Calculations on initially bare Si(100), with buckled dimers (p(2×2)), after adsorbing 16.9 F per nm² (1.18 nm² cell) with r2SCAN+rVV10 (remark: a rebuilt layer, which a real surface needn't reach; this method missed its lab check on level shifts) yield a vacuum level shift relative to the unmodified surface, referenced to the electrostatic potential deep in the slab of 1.23 eV.